Calculations on the reaction BuNH2 → C4H10N* + H* (by N-H scission, opening one of the surface's Si-O bonds; BuNH2 = butylamine) on amorphous SiO₂ film surface with an areal OH density of 4.1/nm² (surface cell area 1.45 nm², p = 10 Pa) with transition-state theory on optB88-vdW//r2SCAN+rVV10 (remark: r2SCAN+rVV10 missed its lab check on sticking probabilities; one patch of a glass that a learned potential made; the slab has a lower form; with estimated vibrations) yield a log10 of the rate constant of the reaction from the adsorbed state in s⁻¹ (250 °C) of -3.2.